First-principles data

Q: What does PBEsol give for LaRuCoAs2 (space group I-4m2) (on the lattice of SrRuCoAs2)?
A: The basal-plane resistivity due to electron-phonon scattering at 300 K is 54.96 micro-ohm cm, the c-axis electron-phonon resistivity at 300 K is 28.23 micro-ohm cm, the λ_ep is 0.430 and the electronic mean free path at T = 300 K is 4.508 nm.

Task: estimate the PBEsol result for lanthanum nickel silicide (La₂NiSi) (space group R3m, #160).
Answer: D(E) averaged from about 0.2 eV below to about 0.2 eV above E_F 0.647 states/eV per atom, mean Fermi velocity ⟨v_F⟩ 2.975 10⁵ m/s, G_H 36.84 GPa, E_VRH 90.34 GPa, elastic stiffness constant C11 132.1 GPa and elastic stiffness constant C12 48.45 GPa

Q: What does PBEsol give for In₂Al₄P₅Sb (space group P3m1, #156)?
A: The elastic stiffness constant C33 is 141.2 GPa, the elastic stiffness constant C44 is 30.78 GPa, the VRH Poisson's ratio is 0.286, the Vickers hardness (empirical model) is 5.432 GPa, the longitudinal sound velocity v_l (polycrystalline) is 5.745 km/s and the S-wave velocity of the polycrystalline material is 3.147 km/s.

Task: estimate the PBEsol result for titanium trialuminide (space group P4/mmm, #123).
Answer: resistivity–mean free path product in the basal plane 9.601 10⁻¹⁶ Ω m² and c-axis resistivity scaling figure of merit (ρ_0λ) 9.784 10⁻¹⁶ Ω m²

Task: estimate the PET-MAD-S 1.6 (machine-learned potential) result for BaZnGaSn2 (space group I-4m2).
Answer: G_H 10.79 GPa, E_VRH 29.81 GPa, elastic stiffness constant C11 49.15 GPa, elastic stiffness constant C12 46.15 GPa, elastic stiffness constant C13 31.94 GPa and elastic stiffness constant C33 59.90 GPa

Task: estimate the rVV10 result for AlInO₂Cl₂ (space group Pmm2, #25).
Answer: atomic volume 17.5 Å3/atom

Task: estimate the LDA result for the Ba-Au compound Ba₂Au (space group P3̄m1, #164).
Answer: D(E) averaged from about 0.2 eV below to about 0.2 eV above E_F 0.756 states/eV per atom and mean Fermi velocity ⟨v_F⟩ 4.501 10⁵ m/s

Task: estimate the mBEEF result for Ca₂Sn₂AsP (space group P4mm, #99).
Answer: formation energy -0.81 eV/atom

Q: What does PBEsol give for strontium gold antimonide (Sr₂AuSb) (space group Fm3̄m, #225)?
A: The formation energy is -0.91 eV/atom.

Task: estimate the MACE-MPA-0 (machine-learned potential) result for digallium pentatelluride (space group I4/m, #87) (+0.75% uniaxial deformation along [100]).
Answer: wavenumber of the lowest-lying optical phonon at the Brillouin zone centre (negative if imaginary) 53.74 cm^-1

Task: estimate the OFR2 result for Sn3S2Se4 (space group P3m1).
Answer: CBM effective mass 0.37 mₑ

Task: estimate the Tersoff (force field) result for ZnO (space group R3m) (+4.5% uniaxial strain along [0001]).
Answer: energy relative to the unstrained structure 11.36 meV per atom and tension-positive uniaxial stress 6.996 GPa